| crystal | space group | case | functional | remark | result |
|---|---|---|---|---|---|
| Fe5Pt | R-3m, rhombohedral | - | PBEsol | not the ground state | lowest zone-center optical phonon frequency (negative if imaginary) 71.76 cm-1 |
| (101) AlNb2Ru3 surface | P4/mmm, tetragonal | slab thickness = 11.7 Å | r²SCAN | - | mean density of states in a window of roughly ±0.2 eV centred on EF 0.532 states/eV per atom |
| Zr2S3Te | C2/m | neutral Te vacancy, 36-atom cell | r2SCAN+D3(BJ) | - | average outward breathing displacement of the defect's nearest neighbours 0.301 Å; maximum host-atom displacement Δr_max 0.312 Å |
| (100) Au3Mn surface | I4/mmm, tetragonal | slab thickness = 8.0 Å | BEEF-vdW | doubtful: it includes the strain energy of another functional's geometry | surface energy σ 0.97 J/m2 |
| Cd4Sn5GeO16 | P-1 | neutral Ge interstitial, 26-atom cell | HSE06 | - | maximum host-atom displacement Δr_max 1.892 Å |
| PdPtS4 | Fdd2, orthorhombic | - | PET-OMat-S (machine-learned potential) | - | max. Γ phonon freq. (computed cell) 379.2 cm-1 |
| (110) Mo3Ta2 surface | P4/mmm, tetragonal | slab thickness = 9.0 Å | TASK | - | work function φ 4.20 eV |
| InMn2O6Ta | R3, rhombohedral | - | HISS | - | theoretical largest spacing between adjacent energy levels near the Fermi level 4.626 eV; theoretical energy gap between occupied and unoccupied states 4.626 eV; largest atomic spin magnetic moment 4.408 μB |